First-principles data

When triclinic C11H19NO (P-1) is calculated with r²SCAN+rVV10, the formation energy is -0.20 eV/atom.

When tetragonal Ca1 Cu1 Ir1 Si2 (I-4m2) is calculated with r2SCAN, the states at the Fermi level is 0.38 per eV per atom.

When Ba(C2H2O4)(C2O4)·2H2O (C2/c) is calculated with r²SCAN+rVV10, the hole mass (along b) is 12 m_e, the hole mass (at 11° from a) is 14 m_e and the hole mass (at 11° from the normal to the ab plane) is 28 m_e.

We ran r²SCAN+rVV10 on monoclinic C8H16Cl2S2Se (C2/c) and found that its electron density of states mass is 2.5 m_e, its effective density of conduction states at 300 K is 9.7e+19 per cm³, its distance to the next conduction band is 0.15 eV, its hole mass is 7.1 m_e, its hole density of states mass is 11 m_e and its effective density of valence states at 300 K is 9e+20 per cm³.

We ran r2SCAN on orthorhombic Hf2 Mg1 Pt3 (Imma) and found that its reflectance (450 nm) is 32 %, its reflectance (550 nm) is 45 %, its reflectance (633 nm) is 55 % and its reflectance (650 nm) is 57 %.

We ran r²SCAN+rVV10 on C16H10BrNO4 (P-1) and found that its electrons per atom (filled shells, C 2p) is 2.7, its band centre from the valence band top (filled shells, C 2p) is -4.83 eV, its electrons per atom (filled shells, H 1s) is 0.7, its band centre from the valence band top (filled shells, H 1s) is -5.64 eV, its electrons per atom (filled shells, O 2p) is 4.4 and its band centre from the valence band top (filled shells, O 2p) is -3.76 eV.

We ran r2SCAN on tetragonal B2 Ca1 Co1 Ru1 (I-4m2) and found that its states at the Fermi level is 0.53 per eV per atom.

We ran r2SCAN on hexagonal B1 P2 Ti6 (P-62m) and found that its field gradient Vzz (B) is -0.76 ×10²¹ V/m², its field gradient's asymmetry (B) is 0.00, its quadrupole coupling size (B) is 0.742 MHz, its highest NQR line (B) is 0.371 MHz, its field gradient Vzz (P) is 0.51 ×10²¹ V/m² and its field gradient's asymmetry (P) is 0.00.